{"formula": "AlSb", "sg": "F-43m", "case": "(110) surface, 13.1 Å film", "xc": "PBEsol", "mean nearest-neighbor separation [Å]": 2.661, "extent of the slab's atomic coordinates along the surface normal [Å]": 11.46, "shortest nearest-neighbor distance [Å]": 2.645}
{"formula": "WMoSSe3", "sg": "Cm", "case": "sheet, 2 layers", "xc": "r2SCAN+D3(BJ)", "mean nearest-neighbor separation [Å]": 2.465, "z_max − z_min of the atomic positions [Å]": 9.952, "mean layer spacing [Å]": 6.539}
{"formula": "RuPd2NiGe2", "sg": "P-4m2, tetragonal", "case": "(001) slab, film thickness 12.8 Å", "xc": "PBEsol", "mean nearest-neighbor separation [Å]": 2.468, "extent of the slab's atomic coordinates along the surface normal [Å]": 10.70, "shortest nearest-neighbor distance [Å]": 2.427}
{"formula": "WSSe", "sg": "P-3m1", "case": "sheet, 4 layers", "xc": "PBE+D3(BJ)", "mean nearest-neighbor separation [Å]": 2.453, "z_max − z_min of the atomic positions [Å]": 21.93, "mean layer spacing [Å]": 6.204}
{"formula": "In2AlN3", "case": "(100) slab, slab thickness of about 10 Å, indexed in the ordered cell, In atoms nearest the surface replaced with Ga", "xc": "PBE", "mean nearest-neighbor separation [Å]": 1.947, "z_max − z_min of the atomic positions [Å]": 7.926, "nearest-neighbor distance between a substituted site and the rest of the film [Å]": 1.871}
{"formula": "TiSi", "sg": "Cmmm", "case": "(010) surface, 10.3 Å film", "xc": "PBEsol", "mean nearest-neighbor separation [Å]": 2.616, "extent of the slab's atomic coordinates along the surface normal [Å]": 8.357, "shortest nearest-neighbor distance [Å]": 2.615}
{"formula": "rutile molybdenum dioxide", "case": "(100) slab, film thickness 6.9 Å", "xc": "PBEsol", "mean nearest-neighbor separation [Å]": 1.918, "extent of the slab's atomic coordinates along the surface normal [Å]": 6.588, "shortest nearest-neighbor distance [Å]": 1.874}
{"formula": "Li4CaN2", "sg": "I41/amd, tetragonal", "case": "(110) slab, film thickness 4.0 Å", "xc": "PBEsol", "mean nearest-neighbor separation [Å]": 1.925, "extent of the slab's atomic coordinates along the surface normal [Å]": 5.138, "shortest nearest-neighbor distance [Å]": 1.776}
{"formula": "W2CoB2", "sg": "Immm, orthorhombic", "case": "(100) slab, film thickness 9.5 Å", "xc": "PBEsol", "mean nearest-neighbor separation [Å]": 2.048, "extent of the slab's atomic coordinates along the surface normal [Å]": 7.895, "shortest nearest-neighbor distance [Å]": 1.751}
{"formula": "wurtzite indium antimonide", "case": "(10-10) slab, film thickness 4.0 Å", "xc": "r2SCAN", "mean nearest-neighbor separation [Å]": 2.811, "extent of the slab's atomic coordinates along the surface normal [Å]": 2.206, "shortest nearest-neighbor distance [Å]": 2.811}
{"formula": "alpha-Ga2O3", "sg": "R-3c", "case": "(0001) surface, 9.0 Å film", "xc": "PBEsol", "mean nearest-neighbor separation [Å]": 1.879, "extent of the slab's atomic coordinates along the surface normal [Å]": 6.852, "shortest nearest-neighbor distance [Å]": 1.780}
{"formula": "marcasite FeTe2", "sg": "Pnnm", "case": "(010) surface, 12.2 Å film", "xc": "LDA", "remark": "doubtful", "mean nearest-neighbor separation [Å]": 2.456, "extent of the slab's atomic coordinates along the surface normal [Å]": 11.11, "shortest nearest-neighbor distance [Å]": 2.374}